* SiO2 [Cc], Br substituting for O (site 2 of 4), 1 in 24: HSE06 hybrid DFT substitution energy E_sub 6.33 eV
* Sc4Sb3Te [Cmmm], In substituting for Sc (next to 5 Sb and 1 Te), 1 in 16: DFT (PBEsol) substitution energy E_sub 2.85 eV
* Ag₂Te₂S [No. 2], substitutional Bi on the Te site (next to 3 Ag and 1 Te), 1 of 12 replaced: MACE-MPA-0 (machine-learned potential) (remark: doubtful: it relaxed to a cell whose proportions differ from the given one's by over 8%) substitution energy E_sub 0.24 eV
* CrTiHf₂N₄ [No. 119], substitutional Fe on the Cr site, 1 of 4 replaced: HSE06 hybrid DFT (remark: doubtful: it includes the strain energy of another functional's geometry) substitution energy E_sub 0.20 eV
* IrGe₄ [No. 152], substitutional Fe on the Ir site, 1 of 6 replaced: HSE06 hybrid DFT substitution energy E_sub 2.66 eV
* Ni₄Ti₃Si₄ [No. 12], substitutional Zr on the Ti site (6-fold site), 1 of 9 replaced: r2SCAN+rVV10 substitution energy E_sub -0.68 eV
* Ti₅Ge₃ [No. 193], substitutional Nb on the Ti site (8-fold site), 1 of 20 replaced: DFT (PBEsol) substitution energy E_sub 0.39 eV
* Ti4Cu2O [Fd-3m], Hf substituting for Ti (6-fold site), 1 in 16: DFT-LDA (remark: doubtful: it includes the strain energy of another functional's geometry) substitution energy E_sub 0.35 eV
* fluorite-type plutonium(II) hydride, substitutional La on the Pu site, 1 of 8 replaced: r2SCAN-L (remark: not the ground state; doubtful: it includes the strain energy of another functional's geometry) substitution energy E_sub -0.64 eV
* Pb3O4 [Pbam], Hf substituting for Pb (site 1 of 2), 1 in 12: r2SCAN+rVV10 substitution energy E_sub -7.61 eV
* AsP₃ [No. 160], substitutional Se on the As site, 1 of 16 replaced: HSE06+D3(BJ) (remark: doubtful: it includes the strain energy of another functional's geometry) substitution energy E_sub 1.00 eV
* YInO₃ (yttrium indate) [No. 185], substitutional Ti on the In site, 1 of 6 replaced: DFT (PBEsol) substitution energy E_sub -3.43 eV
* Sn₂MoHfSe₈, substitutional Ga on the Sn site in a sheet, 1 of 6 replaced: DFT (PBEsol) (remark: doubtful: the cells may differ in a second way, such as a distortion that only some of them made, so their differences needn't come from the stated change) substitution energy E_sub -0.01 eV
* Zr₂N [No. 141], substitutional As on the N site, 1 of 10 replaced: r2SCAN meta-GGA substitution energy E_sub 3.83 eV
* Ba₂SrNBi [No. 10], substitutional Sn on the Bi site, 1 of 6 replaced: r2SCAN meta-GGA (remark: doubtful) substitution energy E_sub 1.28 eV
* Sn₃Pd₁₂Mo [No. 123], substitutional Ga on the Sn site (site 1 of 2), 1 of 6 replaced: r2SCAN meta-GGA substitution energy E_sub -0.07 eV